{"formula": "gaseous [Al(NCO)3]2", "xc": "PBE0-D3(BJ)", "min. d(Al-N) (central atom–ligand) [Å]": 1.756, "longest Al-N bond length, centre to ligand [Å]": 1.926, "IAO atomic charge at the Al centre [e]": 1.35, "atoms-in-molecules (AIM) charge of the central Al atom [e]": 2.54, "M–M distance, where M is the central atom [Å]": 2.855}
{"formula": "gaseous Al(Me-amd)I2", "case": "Me-amd: N,N'-dimethylacetamidinate", "xc": "PBE0-D3(BJ)", "minimum centre–ligand Al–N bond length [Å]": 1.894, "longest Al-N bond length from the central atom to a ligand [Å]": 1.897, "Al–I(ligand) bond length at the Al centre [Å]": 2.493, "IAO atomic charge at the Al centre [e]": 0.77, "Bader atomic charge at the Al centre [e]": 2.34}
{"formula": "aluminium nitride (AlN)", "sg": "P6_3mc", "case": "wurtzite-type, sheared along [2-1-10] on (0001) with the remaining stresses relaxed to zero", "xc": "r2SCAN meta-GGA", "d_min(Al–N) at peak stress (neighbor pairs of the unstrained lattice) [Å]": 1.86, "maximum Al–N bond length at peak stress (bonds as defined in the unstrained crystal) [Å]": 1.95}
{"formula": "gaseous Al(N(CH3)2)2(dmap)", "case": "dmap: 1-dimethylamino-2-propoxide", "xc": "PBE0-D3(BJ)", "minimum centre–ligand Al–N bond length [Å]": 1.805, "longest Al-N bond length from the central atom to a ligand [Å]": 2.075, "Al–O(ligand) bond length at the Al centre [Å]": 1.748, "IAO atomic charge at the Al centre [e]": 1.21, "Bader atomic charge at the Al centre [e]": 2.49}
{"formula": "gaseous Al(Me-amd)3", "case": "Me-amd: N,N'-dimethylacetamidinato", "xc": "PBE0-D3(BJ)", "min. d(Al-N) (central atom–ligand) [Å]": 1.988, "longest Al-N bond length, centre to ligand [Å]": 1.991, "IAO atomic charge at the Al centre [e]": 1.12, "atoms-in-molecules (AIM) charge of the central Al atom [e]": 2.52}
{"formula": "gaseous Al(NH2)3⁺", "case": "doublet, cation of: triamidoaluminium", "xc": "ωB97X-D3(BJ)", "min. Al-N distance (centre to ligand) [Å]": 1.738, "longest Al–N distance from the central atom to a ligand [Å]": 1.940, "narrowest N–Al–N angle [degrees]": 109, "max. bond angle N-Al-N [degrees]": 142}